InAl2N3 [P3m1], uniaxial strain ε = +1% along [0001] / WC / E_strain: 1.214 meV per atom / axial stress under uniaxial loading (tensile positive): 3.399 GPa